Computed values

Crystal, Symmetry, System, Theory, Remark, Result
Al0.75Sc0.25N in the NaCl (B1) structure containing 2.08% calcium and 2.08% hafnium on the metal sites, -, "fully relaxed, single Al34Sc12HfCaN48 SQS", HSE06 on r2SCAN+rVV10 geometries, not checked against measurements, "VBO vs. wurtzite phase, anion-site alignment 1.09 eV; CBM relative to wurtzite CBM (aligned at the anions) -0.98 eV"
4H-SiC, -, "Sr_Si center, 1×10²⁰ cm⁻³ defects of charge -2 on quasi-cubic Si sites of the 4H lattice, mean over crystal directions, ignoring scattering by free carriers", PBEsol (partly with r2SCAN force constants) + T-matrix and Boltzmann transport, "the same calculation in r2SCAN missed its lab check on dopants that give free carriers; the defect's scattering is probably a little low; may not be converged in the phonon mesh; from a small supercell, whose images affect the defect strongly", relative lowering of the 300 K lattice thermal conductivity 68 %; defect contribution to the thermal resistivity at 300 K 5.1 m K/kW
the gas-phase protolysis ZrF4 + HCl → ZrClF3 + HF, -, -, transition-state theory with Eckart tunneling on CCSD(T)//ωB97X-D3(BJ), "the same calculation in ωB97M-V missed its lab check on rates; its basis overbinds saddles with such heavy atoms, so the barrier is probably too low", log10(k∞/cm³ molecule⁻¹ s⁻¹) at 100 °C -15.0; log10(k∞/cm³ molecule⁻¹ s⁻¹) at 200 °C -14.5; log10(k∞/cm³ molecule⁻¹ s⁻¹) at 300 °C -14.1; log10(k∞/cm³ molecule⁻¹ s⁻¹) at 400 °C -13.8
"methylated a-SiO2 slab modeling SiOCH, bearing 2.8 Si-CH3 groups and 1.4 OH groups per nm²", -, "reaction O-H* + SiMe2(NMe2)2 → O-SiMe2(NMe2)* + HNMe2 (SiMe2(NMe2)2 = bis(dimethylamino)dimethylsilane), 1.45 nm² surface unit cell", r2SCAN+rVV10, not checked against measurements; one patch of a glass that a learned potential made; the slab may have a lower form, "final-state energy with products adsorbed, relative to reactants at infinite separation -1.52 eV; ΔE_rxn (separated reactants → separated products) -1.10 eV; product desorption energy 0.42 eV"
pair of neutral Ba and Pt atoms in vacuum, -, "lowest-lying state found, central collision (b = 0), energy in the centre-of-mass frame", scalar-relativistic MP2, "not checked against measurements; less sure, as one determinant describes the pair poorly", distance of closest approach r0 at E = 1000 eV 0.776 angstrom
CH3CH2CHC* dissociation to CH3CHCHC* + H* at the (10-15) surface of ruthenium, -, -, optB88-vdW//rev-vdW-DF2, the same calculation in rev-vdW-DF2 missed its lab check, reaction barrier measured from the adsorbed reactant 0.16 eV
[Sc(C2O4)(H2O)5]⁺ dissolved in water, -, "capped trigonal prismatic, singlet, ligand bound by 2 carboxyl O; ligand, in any protonation state: oxalate", B3LYP-D4/C-PCM with no outer waters, -, O–H bond length for the most positively charged H 0.971 angstrom; ZPE 390.6 kJ mol⁻¹; number of atoms coordinated to Sc 7
the aqueous cleavage of the Ge-Ge bond of GeH(GeH3)F-GeH3 (a cluster model of germanium) by water, -, "3 further explicit waters, in pure water, associative path", ωB97M-V/SMD//B3LYP-D4, this method missed its lab check, "G_rel of the reactant complex (RC) at 25 °C, with the infinitely separated reactants set to zero 21.4 kJ mol⁻¹; G(first intermediate, adduct) − G(separated reactants) at 25 °C 15.9 kJ mol⁻¹; free energy of the second transition state (Ge–Ge bond breaking with hydrogen transfer) with respect to the isolated reactants at 25 °C 142.4 kJ mol⁻¹; Gibbs energy of the 2nd intermediate with respect to the infinitely separated reactants at 25 °C (bond ruptured, new group attached to the centre) 137.7 kJ mol⁻¹; product-complex free energy at 25 °C, referenced to the free reactants 12.7 kJ mol⁻¹"
beta-Ga2O3, C2/m, "interstitial Al, in the growth that favours it most, with chemical potentials relative to the elements of -3.22 eV for Al", r2SCAN with HSE06 band edges, a lower state may be missing; an unsure finite-size correction; not checked against measurements, formation energy E_f of the defect with charge +3 for a Fermi level at the top of the valence band -6.13 eV; formation energy with the Fermi level at midgap 0.16 eV
gaseous Si2H6⁻, -, "doublet, anion of: disilane", ωB97X-D3(BJ), the ion is at best metastable, maximum Hirshfeld spin population on a single terminal H atom bonded to the central Si 0.11; integrated Hirshfeld spin density on the silyl group 0.50
"Cu with native oxide, represented by Cu2O(100) bearing 5.6 bridging OH/nm², compared to SiOCH-like methylated a-SiO2 bearing 2.8 Si-CH3/nm² and 1.4 OH/nm²", -, "initial uptake of bis(ethylcyclopentadienyl)ruthenium after the inhibitor aniline (100 Pa; a layer with a one-molecule gap in each cell wherever it stays), 10 Pa precursor partial pressure", transition-state theory on HSE06-D3(BJ)//r2SCAN+rVV10 (no better than guessing on published processes), "r2SCAN+rVV10 missed its lab check on sticking probabilities; first steps on ideal surfaces, not a film's selectivity; one patch of a glass that a learned potential made; the slab may have a lower form; this approach missed its lab check on selectivity; uptake on SiOCH is rough; uptake on oxidised Cu is rough", log10(rate on oxidised Cu / rate on SiOCH) at 250 °C 3.1; log10(rate on oxidised Cu / rate on SiOCH) at 350 °C 2.5
Cr(CO)2⁻ + CO channel of dissociative attachment to Cr(CO)3 in the gas phase, -, -, ωB97M-V//ωB97X-D3(BJ), not checked against measurements; a ground state's spin is unsure; spin-contaminated, 0 K thermochemical limit for the reaction 0.34 eV
monoclinic (P21/c) Hf0.5Zr0.5O2 with Ti on 6.25% of the cation sites, -, "clamped to the polar phase's (001) plane at +2% biaxial strain, in its own lowest orientation, one quasi-random Hf15Zr15Ti2O64 cell", r2SCAN+rVV10, not checked against measurements, energy above the polar Pca2_1 film -68.9 meV per formula unit
the gas-phase reaction AlH2(CH2CHCH2) → AlH(CH2CHCH2) + H, -, -, a collision-limit estimate on r2SCAN-D4//PBE0-D3(BJ) with Lindemann falloff, not checked against measurements, upper-limit log10 k (k in s⁻¹) at 300 °C with 100 Pa of N2 as bath gas -12.8
"hydroxylated monoclinic ZrO2(-111), with 4.5 bridging OH per nm²", -, "C atom (in C3H5O2; bonded to 2 O and C) of reacted EtCOOH (split into C3H5O2 (on Zr) and H (on O)), coverage 0.75 per nm²", PBEsol ΔSCF on r2SCAN+rVV10 geometries, "its lab check passed, but had no case like this; other products may be lower; less sure, as electrons probably drifted into a level that the hole pulls down", "C 1s core ionization energy (relative to the vacuum level of the surface with no adsorbate, calibrated using one experimental peak) 293.02 eV"
"TiN(111) surface with a full O monolayer at bulk-continuation N sites, one in three O present as O-H", -, "reaction O-H* + Hf(NO3)4 → O-Hf(NO3)3* + HNO3, surface cell area 0.93 nm², p = 10 Pa", transition-state theory on r2SCAN+rVV10, this method missed its lab check on sticking probabilities; a lower path may exist; includes a rearrangement of the surface, "Arrhenius activation energy of the surface reaction starting from the adsorbed state at 250 °C 1.31 eV; log10(A / s⁻¹) for the reaction from the adsorbed state at 250 °C 13.7; log k (base 10, k in s⁻¹) for the surface reaction from the adsorbed state at 250 °C 1.2"